{"formula": "Ta5NbC4", "sg": "C2/m", "case": "dilute V solute", "xc": "DFT-r2SCAN", "solution energy of V on the Ta site [eV]": -0.29, "solution energy of V on the Ta site at saturation [eV]": 0.24, "relaxation volume of V on the Ta site [Å^3]": -3.2}